First-principles data

Q: What does optB88-vdW on rev-vdW-DF2 geometries give for an ordered monolayer of the sulfonic acid C18H38O3S (R-SO3H → RSO3* + ½ H2, R = octadecyl) on bare RuAl(110) (3.19 molecules per nm², 2 per cell) (remark: this kind of calculation missed its lab check; r2SCAN+rVV10's magnetism here may be an artefact; such changes were mostly too negative; noisy by about 0.05 eV)?
A: The work function difference (coated minus uncoated) is -0.93 eV.

Q: What does RPBE ΔSCF on r2SCAN+rVV10 geometries give for a Cl atom (in Cl2Hf; bonded to Hf, and to Ta of the surface; one of 2 alike) of reacted HfCl4 (split into Cl2Hf (on Ta) and 2 × Cl (on Ta)) on bare θ-TaN(0001), ending in Ta (adsorbed at a surface density of 1.12 × 10¹⁴ per cm²) (remark: its lab check passed, but had no case like this; the surface is metastable, as it has a lower form; other products may be lower)?
A: The Cl 2p3/2 core-level binding energy relative to EF (calibrated against one experimental peak) is 199.11 eV.

Q: What does ωB97M-V//ωB97X-D3(BJ) give for the gas-phase dissociative ionization e⁻ + CrCp(CO)2(NO) → CrCp(CO)2⁺ + NO + 2 e⁻ (remark: not checked against measurements; far from the other functionals; the double hybrid and the other functionals disagree)?
A: The thermochemical threshold at 0 K is 8.39 eV.

Task: estimate the DD-r2SCAN result for a defect pair of Ca on the Y site and Hf on the Y site (Ca_Y–Hf_Y) in cubic Y2O3 in Ia-3, no. 206 (most stable configuration of each charge state) (remark: not checked against measurements).
Answer: (+/0) thermodynamic transition level above the valence band edge 1.13 eV, pressure dependence of the (+1/0) level above EV, d(ET − EV)/dP -9 meV/GPa and d[EC − ε(+1/0)]/dP 38 meV/GPa

Task: estimate the r2SCAN on HSE06 geometries result for vanadium (V, which isn't a vacancy) on Zr's site in monoclinic ZrO2 in P21/c (charge +2, spin 1/2, about C1 symmetry, nucleus: Zr with 7 O at 2.03 to 2.23 Å, 2.22 Å from the atom with the most spin) (remark: hardly checked against measurements for such a metal; a lower, rearranged state exists; the isotropic part lacks core polarization; in a test radical the isotropic part was over 25% off the all-electron value).
Answer: Zr-91 spin-dipolar hyperfine constant A_dip (A∥ = A_iso + 2A_dip) -0.50 MHz

Q: What does DD-r2SCAN give for C on the Si site (C_Si) in β-Si3N4 (net magnetization 1 μB (q = -1), 0 μB (q = -2)) (remark: one charge is never the lowest (negative U); such values missed their lab check)?
A: The reorganization energy in charge state -1, from the optimized geometry of charge state -2 is 2.13 eV, the HR factor, q = -1, starting at the q = -2 geometry is 37, the effective phonon frequency ħΩ for charge state -1 in the -1/-2 configuration coordinate diagram is 54 meV, the reorganization energy in charge state -2, from the optimized geometry of charge state -1 is 1.77 eV, the HR factor, q = -2, starting at the q = -1 geometry is 21 and the effective phonon frequency ħΩ for charge state -2 in the -1/-2 configuration coordinate diagram is 81 meV.

Task: estimate the RPBE//r2SCAN+rVV10 result for the etch step (*O)SiF3 + FNO(g) → *ONO + SiF4(g) (FNO breaking the last Si-O back bond; once the site has reacted with 2 HF) on a-SiO2 surface at a coverage of 4.1 F nm⁻² (scission of the 1.60 Å bond at the Si with starting bonds Si-F 1.56, 1.57, 1.57 Å and Si-O 1.60 Å, in-plane cell area 1.45 nm²) (remark: r2SCAN+rVV10 missed its lab check on barriers; a better way to the gas may need less; a lower path may exist; one patch of a glass that a learned potential made; one site of one small amorphous model; the surface is metastable, as it has a lower form).
Answer: overall reaction barrier, taken as the greatest climb from any state to a later one on the energy profile including desorption 1.22 eV

Q: What does r2SCAN+rVV10 give for a parallel-plate capacitor of wurtzite-type Al0.67Sc0.33N(0001) with both Pt(111) plates grounded (8 cation planes thick, ordered alloy with zigzag chains of the rarer cation, fcc Pt strained to fit the film, abrupt single-domain model, polarized from bottom to top, with one added N atom in the layer of cation plane 4 from the bottom, one per 55 Å², neutral cell, planes counted from the interface that the polarization points away from) (remark: not checked against measurements)?
A: The g(EF) for cation layer 1 is 0.023 per eV per cation, the g(EF) for cation layer 2 is 0.0047 per eV per cation, the g(EF) for cation layer 3 is 0.012 per eV per cation, the g(EF) for cation layer 4 is 0.066 per eV per cation, the g(EF) for cation layer 5 is 0.0090 per eV per cation and the g(EF) for cation layer 6 is 0.0018 per eV per cation.

Q: What does r2SCAN give for Si substituting for Hf at the (-111) twin boundary in monoclinic HfO2 (charge 0, one solute atom per 1.32 nm²) (remark: not checked against measurements)?
A: The lowest segregation energy, referenced to a substitutional site in bulk HfO2 (negative values favour segregation) is -1.47 eV.

Task: estimate the rev-vdW-DF2 result for SiH2OCH3* dissociation into CH3O* + SiH2* on the silicon-terminated (210) surface of HfSi (b < c < a setting).
Answer: O-Si bond length in the transition state (breaking bond) 2.53 angstrom, TS imaginary mode frequency with a frozen slab (absolute value) 179 cm-1, q_Bader(ads) at the TS -0.88 e and ZPE correction to the forward barrier -0.08 eV

Q: What does r2SCAN+rVV10 give for bilayer WSSe with the S–S interface (Se–W–S/S–W–Se) and AbA BcB stacking (under a normal load of 2 GPa, stacking sequence read from the bottom, uppercase = anion) (remark: not checked against measurements)?
A: The van der Waals gap (distance between facing atomic planes) is 2.890 angstrom, the Δφ (electrostatic potential in vacuum, above minus below) is -95.0 mV, the interlayer C-mode frequency (rigid-layer approximation) is 20.5 cm-1, the interlayer breathing frequency ωLB in the rigid-layer model is 36.8 cm-1, the valence band splitting at the K point (top two bands) is 102 meV and the atom-averaged electrostatic potential of the upper layer minus that of the lower layer is -94.1 mV.

Q: What does harmonic transition-state theory on RPBE//rev-vdW-DF2 give for H transfer from adsorbed CH3CH2I to the surface, leaving adsorbed CH2CH2I, on Ru(0001) already bearing 1.9 MeCp ligands per square nanometer (slab cell with a surface area of 1.59 nm²) (remark: an adsorbed state may be short-lived; the saddle is mainly another motion than the bond's breaking; further bonds break past the saddle)?
A: The log10 kb (s⁻¹ per site, unit coverages) at 300 °C is 13.1.